First-principles data

Within PBEsol, trigonal HfTiN (hafnium titanium nitride) in P3m1, trigonal is found to have a V/N of 13.7 A^3/atom. Within r²SCAN, triclinic Sc4Ge3O12 in P-1, triclinic is found to have an elastic shear modulus of 101 GPa and a Young's modulus E of 260 GPa. tetragonal GaAlSb2 (gallium aluminum antimonide) in P-4m2, tetragonal was studied in Boltzmann equation in r2SCAN, where its proportion of κL due to wave-like phonon tunnelling at 300 K (Boltzmann equation, r2SCAN) equals 0.07 %, its ratio of largest to smallest principal lattice thermal conductivity at 300 K from the phonon Boltzmann equation at the r²SCAN level equals 1.12, its lattice contribution to the thermal conductivity along the least conducting axis at 300 K, calculated by solving the BTE with the r²SCAN functional equals 40.40 W/m-K, its ⟨Γ/ω⟩ (phonon BTE, r2SCAN, 300 K) equals 0.41 % and its orientationally averaged κ_lat at 300 K from r2SCAN equals 43.6 W/m-K. Within r2SCAN, Reuss's bound at 300 K, cubic Y3PbC (yttrium lead carbide) in Pm-3m, cubic is found to have a bulk modulus (Reuss bound) at 300 K calculated with r²SCAN of 80.0 GPa. Within PBEsol, cubic vanadium nitride (VN) in Fm-3m, cubic is found to have an elastic shear modulus of 174 GPa and a Young's modulus E of 447 GPa. Experimentally, it has a shear modulus of 142 GPa (NaCl type) and a Young's modulus of 357 GPa (NaCl type). Within r²SCAN, orthorhombic Tb-Ni-Ga compound Tb3Ni2Ga9 in Immm, orthorhombic is found to have a V/N of 17.4 A^3/atom. Hf3P in P42/n was studied in r²SCAN, where its mass density equals 12.47 g/cm^3, its E_compound − E_competing phases equals -38 meV atom⁻¹, its E_coh equals 6.48 eV per atom and its DOS at the Fermi level equals 0.54 per eV per atom. CaAs3 in P-1 was studied in r²SCAN, where its formation energy per atom equals -0.68 eV per atom. Within r2SCAN+U+rVV10, trigonal Ge2Te3 in P-31m, trigonal is found to have a four-phonon scattering fraction for heat-carrying modes at 300 K from the Boltzmann transport equation with r2SCAN+U of 6.1 %, a phonon mean free path at 50% cumulative lattice thermal conductivity at 300 K (BTE, r2SCAN+U) of 30.7 nm and a ΔκL/κL on enriching every element to a single isotope (T = 300 K, r2SCAN+U+vdW) of 0.90 %. NbAl2 in Pnma was studied in r²SCAN, where its lowest principal value of ρe-ph at 300 K from r2SCAN with any correction for spin-orbit interaction equals 21.43 uOhm cm. MgSn2Bi2 in Cmc21 was studied in r2SCAN, intrinsic part, bands filled at 300 K, where its r²SCAN intrinsic SHC for a spin current polarized along its flow direction equals 102 ħ/e S/cm and its spin Hall conductivity (r2SCAN) equals 471 ħ/e S/cm. The (011) surface of LiGd2RuO6 in P21/c was studied in r²SCAN, where its E_surf equals 1.17 J/m^2.